DFT results

At the HSE06 hybrid DFT level, Al_Hf–N_O in polar orthorhombic HfO2 (Pca2_1, orthorhombic) (charge +3, spin 1/2, on the O site with 3 Hf at a mean 2.10 Å, about C1 symmetry, nucleus: Hf with 7 O at 2.09 to 2.25 Å, 3.17 Å from the atom with the most spin) (remark: the electron may be partly the host's own; the isotropic part lacks core polarization) shows an isotropic component of the ¹⁷⁷Hf hyperfine tensor of 12.6 MHz and a ¹⁷⁷Hf anisotropic hyperfine parameter b (A∥ = a + 2b) of 1.30 MHz.